We ran DD-PBE0 on HSE06 geometries on a substitutional Ge impurity at the Si site neighboring a native O interstitial in quartz (SiO2) [P3221] (charge -1, spin 1/2, about C1 symmetry, nucleus: Si with 5 O at 1.64 to 1.79 Å, 1.7 Å from the atom with the most spin) (remark: the isotropic part lacks core polarization) and found that its ²⁹Si isotropic hf coupling (A_xx + A_yy + A_zz)/3 is 59.9 MHz and its ²⁹Si anisotropic HFCC A_aniso (A∥ = A_iso + 2A_aniso) is -1.72 MHz.
We ran DD-PBE0 on HSE06 geometries on Ru at an interstitial site in diamond cubic Si [Fd-3m] (charge -1, spin 1/2, about D2d symmetry, nucleus: Si with 4 Si at 2.35 to 2.36 Å, 4.48 Å from the atom with the most spin, mean of 4 alike) (remark: the isotropic part lacks core polarization) and found that its ²⁹Si isotropic hf coupling (A_xx + A_yy + A_zz)/3 is 2.99 MHz and its ²⁹Si anisotropic HFCC A_aniso (A∥ = A_iso + 2A_aniso) is -0.28 MHz.
We ran PBEsol on HSE06 geometries on a substitutional Ge impurity at the Si site in beta-Si3N4 (charge -1, spin 1/2, about Cs symmetry, nucleus: Si with 4 N at 1.71 to 1.74 Å, 5.88 Å from the atom with the most spin, mean of 2 alike) (remark: this charge is never the stable one; the isotropic part lacks core polarization) and found that its ²⁹Si isotropic hf coupling (A_xx + A_yy + A_zz)/3 is -20.7 MHz and its ²⁹Si anisotropic HFCC A_aniso (A∥ = A_iso + 2A_aniso) is -0.89 MHz.
When a substitutional P impurity at the Si site neighboring a native C interstitial in 4H-SiC [P63mc] (4H polytype, charge 0, spin 1/2, on the hexagonal site of Si, about Cs symmetry, nucleus: Si with 4 C at 1.83 to 1.89 Å, 3.62 Å from the atom with the most spin, mean of 2 alike) is calculated with DD-PBE0 on HSE06 geometries (remark: the isotropic part lacks core polarization), the ²⁹Si isotropic hf coupling (A_xx + A_yy + A_zz)/3 is -13.5 MHz and the ²⁹Si anisotropic HFCC A_aniso (A∥ = A_iso + 2A_aniso) is -0.97 MHz.